* (11-20)-oriented B2AsSb surface (space group R3m), thickness t = 3.5 Å: rSCAN (remark: doubtful: it includes the strain energy of another functional's geometry) E_surf 0.93 J m-2
* (110)-oriented TiHf3C2N2 surface (space group P4mm), thickness t = 11.4 Å: PET-OMAD-S (machine-learned potential) E_surf 1.54 J m-2
* (11-20)-oriented rhombohedral cadmium metastannate surface, thickness t = 11.0 Å: PBEsol E_surf 1.21 J m-2
* TiTaAl4 (space group Amm2), (010) surface, 7.7 Å film: PBE (remark: doubtful: it includes the strain energy of another functional's geometry) E_surf 1.73 J m-2
* TiCu (space group P-6m2), (11-20) surface, 4.0 Å film: MACE-MPA-0 (machine-learned potential) E_surf 1.46 J m-2
* Hf2CN (space group P4/mmm), (110) surface, 6.9 Å film: r2SCAN (remark: doubtful: it includes the strain energy of another functional's geometry) E_surf 1.77 J m-2
* (100)-oriented AlGa2As2Sb surface (space group I-4m2), thickness t = 6.3 Å: PBE+D3(BJ) (remark: doubtful: it includes the strain energy of another functional's geometry) E_surf 0.80 J m-2
* (11-20)-oriented CuPt-ordered GaP0.5As0.5 surface, thickness t = 4.0 Å: PBE E_surf 0.49 J m-2
* (010)-oriented ordered Sn0.5Ge0.5O2 surface (space group Cmmm), thickness t = 13.1 Å: LAK (remark: doubtful: it includes the strain energy of another functional's geometry) E_surf 1.33 J m-2
* (001)-oriented alpha-cristobalite germanium(IV) oxide surface (space group P41212), thickness t = 5.5 Å: PBE E_surf 1.43 J m-2
* zabuyelite (Li2CO3) (space group C2/c), (001) surface, 8.7 Å film: RPBE (remark: doubtful: it includes the strain energy of another functional's geometry) E_surf 0.13 J m-2
* (010)-oriented ordered CuCl0.5I0.5 surface (space group Pmc21), thickness t = 14.0 Å: PET-OMAD-S (machine-learned potential) E_surf 0.00 J m-2